Computed values

- amorphous InGaZnO4 (a-InGaZnO4), Ga atom (with a share of the trapped electrons; neighbours O at 1.84, 1.88 and 1.96 Å; nearest metal Zn at 2.66 Å; 1.52 Å from the defect) at an O vacancy (charge 0; the missing O was bonded to 1 In, 1 Ga and 2 Zn; nearest metals Ga at 1.5 Å, Zn at 1.7 Å, In at 2.3 Å, Zn at 2.6 Å and Zn at 3.3 Å): r2SCAN meta-GGA (remark: a learned potential made the glass) s-electron gain inside the atomic sphere vs. the same atom with no defect 0.08